compound & space group & system & method & remark & hole mass (harmonic mean over directions) [m_e] \\
\hline
ordered ZnS0.75Te0.25 & Cm, No. 8 & under 8 GPa pressure & GLLB-SC & doubtful & 0.377 \\
BaPbSn2O6 & Amm2, No. 38 & - & PBEsol+U & - & 1.530 \\
SrH4As2O8 & P-1 & - & DFT (PBEsol) & doubtful & 8.146 \\
vacancy-ordered double perovskite K2PtBr6 & Fm-3m & - & DFT (PBE) & doubtful & 1.222 \\
ordered MoS0.5Se1.5 & - & isolated sheet, under an in-plane biaxial strain of +1.5% & DFT (PBE) & - & 2.901 \\
scandium aluminate (ScAlO3) & C2/m, No. 12 & - & DFT (PBEsol) & doubtful & 2.181 \\
SrBiCuSe3 & Cmcm, No. 63 & in the SrBiCuS3 lattice & PBE+D3(BJ) & - & 0.279 \\
ordered GeS0.5Se0.5 & Pmn21, No. 31 & - & vdW-DF & - & 0.527 \\
LiAg7O4 & C2/m, No. 12 & - & DFT (PBEsol) & - & 0.445 \\
TaNbO5 & P2/m, No. 10 & +1.2% biaxial strain parallel to (001) & DFT (PBEsol) & doubtful & 5.396 \\
Ti3ZrO8 & P-4m2 & - & DFT-LDA & doubtful & 1.027 \\
ordered GeS0.2Se0.2Te0.6 & Cm, No. 8 & +1% strain applied along the [010] axis & DFT (PBE) & doubtful & 0.193 \\
Pb3ZrTi2O9 & Cmmm, No. 65 & - & revPBE & - & 0.524 \\
tetragonal lead titanate & P4mm, No. 99 & ε_biax = +2% in the (001) plane, all other strains zero & DFT (PBE) & - & 0.511 \\
La2ScAlO6 & P4/mmm, No. 123 & - & DFT (PBE) & doubtful & 1.029 \\
InGa2N3 & I-4m2, No. 119 & +1% strain applied along the [001] axis & DFT-LDA & - & 0.215 \\